Computed values

HSE06 on r2SCAN geometries gives an O atom (bonded to 2 In, 1 Ga and 1 Zn; 3.09 Å from the defect) at an O vacancy (charge 0; the missing O was bonded to 1 In and 3 Zn; nearest metals Zn at 1.6 Å, In at 1.6 Å, Zn at 2.3 Å, Zn at 3.0 Å and Zn at 3.1 Å) in InGaZnO4 (amorphous, low density, 4.75 g/cm³) (remark: such values missed their lab check; a learned potential made the glass; includes a lasting rearrangement of the glass) an oxygen-17 quadrupolar coupling C_Q of -3.06 MHz.